Computed values

compound	space group	system	theory	remark	result
Nb$_3$Ta$_3$W	Cm	-	BEEF-vdW	-	density of states within about 0.4 eV of the Fermi level 1.221 states/eV per atom
Mg$_2$NiPd	P4/mmm	-	WC	-	density of states within about 0.4 eV of the Fermi level 0.382 states/eV per atom
Al$_2$Hf$_6$Pt	P$\bar{6}$2m	zinc substituting for aluminum, 1 in every 6 substituted	DFT-r2SCAN	-	density of states within about 0.4 eV of the Fermi level 0.833 states/eV per atom
Au$_2$InPd	P4/mmm	-	BLYP	-	density of states within about 0.4 eV of the Fermi level 0.397 states/eV per atom
CHf$_4$N$_4$Nb	Cm	neutral oxygen interstitial, cell size N$_{atoms}$ = 30	DFT-PBEsol	-	density of states within about 0.4 eV of the Fermi level 0.271 states/eV per atom
LiMgRh$_2$Zn$_2$	P1	-	optPBE-vdW	-	density of states within about 0.4 eV of the Fermi level 0.384 states/eV per atom
Ge$_3$Pt$_4$TaY$_2$	C222	gold substituting for platinum (site 3 of 3), 1 in every 12 substituted	SOGGA	-	density of states within about 0.4 eV of the Fermi level 0.569 states/eV per atom
S$_7$Ta$_2$TeW$_2$	P3m1	vanadium substituting for tungsten (next to 3 S and 3 Te), 1 in every 8 substituted	SOGGA11	doubtful: the cells may differ in a second way, such as a distortion that only some of them made, so their differences needn't come from the stated change	density of states within about 0.4 eV of the Fermi level 0.441 states/eV per atom
Ta3Ru	Fm-3m	-	DFT-HSE06	-	density of states within about 0.4 eV of the Fermi level 0.576 states/eV per atom
CoSiTi	P4/nmm	neutral titanium-on-silicon antisite, cell size N$_{atoms}$ = 24	DFT-r2SCAN	-	density of states within about 0.4 eV of the Fermi level 0.691 states/eV per atom
CaPtN	P42/mmc	-	HSEsol	-	density of states within about 0.4 eV of the Fermi level 0.238 states/eV per atom
VW5Mo6	Immm	-	DFT-PBEsol	-	density of states within about 0.4 eV of the Fermi level 0.519 states/eV per atom; shear modulus (Hill average) 136.7 GPa; Young's modulus (Hill average) 354.9 GPa; Poisson's ratio (Hill average) 0.298; longitudinal speed of sound in a polycrystal 5.826 km/s; transverse speed of sound in a polycrystal 3.125 km/s
211 MAX phase AlCTa$_2$	-	cobalt substituting for aluminum, 1 in every 8 substituted	DFT-PBEsol	-	density of states within about 0.4 eV of the Fermi level 0.404 states/eV per atom; spin polarisation near the Fermi level -6.17 %; net spin moment of the cell 1.309 μB; largest spin moment on one atom 1.129 μB
AlS$_2$Sn	R$\bar{3}$m	-	DFT-PBEsol	-	density of states within about 0.4 eV of the Fermi level 0.208 states/eV per atom
Y8GeSe3S3	R-3m	-	DFT-r2SCAN	-	density of states within about 0.4 eV of the Fermi level 0.405 states/eV per atom
CMgScY$_2$	P4/mmm	hafnium substituting for scandium, 1 in every 6 substituted	optB88-vdW	-	density of states within about 0.4 eV of the Fermi level 0.835 states/eV per atom